1. carbon (R-3m): non-SCC DFTB+LJ (tight binding) (remark: doubtful: it includes the strain energy of another functional's geometry) E − E(P63/mmc) -0.35 meV per atom